Computed values

According to r²SCAN with spin–orbit coupling, Li2HfN2 (P-3m1) has a spin-splitting energy ΔE (VB) of 0.00 meV, a valence-band spin-splitting constant of 0.00 eV Å, a spin splitting ΔCB of 0.00 meV and a conduction-band spin-splitting coefficient α of 0.00 eV Å. According to r²SCAN+rVV10, C18H18Cl2N2O2 (P-1) has a C 2p electron count per atom (filled states) of 2.8, a VBM-referenced center of mass of the occupied C 2p partial DOS of -5.59 eV, a H 1s electron count per atom (filled states) of 0.6, a VBM-referenced center of mass of the occupied H 1s partial DOS of -7.06 eV, an O 2p electron count per atom (filled states) of 4.7 and a VBM-referenced center of mass of the occupied O 2p partial DOS of -5.48 eV.